{"formula": "C14H6CoKN2O8", "sg": "I41/a", "xc": "r2SCAN+rVV10 shifted to the HSE06 gap", "ordinary-ray index of refraction at a wavelength of 589 nm": 1.80, "refractive index n in the crystallographic c direction at λ = 589 nm": 1.97}
{"formula": "CaMoON2", "sg": "No. 1", "xc": "r2SCAN shifted to the HSE06 gap", "index of refraction at 589 nm along a principal axis tilted 39° from b": 3.15, "refractive index n for 589 nm light polarised at 26° to the c axis": 3.37, "refractive index n at 7° from [100] (λ = 589 nm)": 3.74}
{"formula": "GeOSe", "sg": "P-4", "xc": "r2SCAN shifted to the HSE06 gap", "ordinary-ray index of refraction at a wavelength of 589 nm": 2.43, "refractive index n in the crystallographic c direction at λ = 589 nm": 2.30}
{"formula": "AlCrO3", "sg": "R-3", "xc": "r2SCAN+U shifted to the HSE06 gap", "ordinary-ray index of refraction at a wavelength of 589 nm": 2.01, "refractive index n in the crystallographic c direction at λ = 589 nm": 2.02}